First-principles data

We ran PBEsol on Re_5 cluster on uncovered β-Mo2N(001) (putative global minimum, unreacted with the surface) (remark: the same calculation in r2SCAN+rVV10 missed its lab check; rests on an intact structure that is metastable against reacting with the surface) and found that its energy released per atom when isolated adatoms aggregate into the cluster (positive if exothermic) is 1.15 eV, its E_(N−1) + E1 − EN (adsorbed clusters and isolated adatom) is 2.23 eV, its energy per atom relative to the bulk metal is 1.61 eV, its average binding energy per atom of the supported cluster, free-atom reference (positive = bound) is 7.18 eV and its energy to split into supported clusters of 3 and 2 atoms is 3.24 eV.

We ran PBEsol on Zn4 cluster adsorbed on monolayer MoSe2 (putative global minimum, unreacted with the surface) (remark: the same calculation in r2SCAN+rVV10 missed its lab check) and found that its energy released per atom when isolated adatoms aggregate into the cluster (positive if exothermic) is 0.32 eV, its E_(N−1) + E1 − EN (adsorbed clusters and isolated adatom) is 0.45 eV, its energy per atom relative to the bulk metal is 1.08 eV, its average binding energy per atom of the supported cluster, free-atom reference (positive = bound) is 0.50 eV and its energy to split into supported clusters of 2 and 2 atoms is 0.76 eV.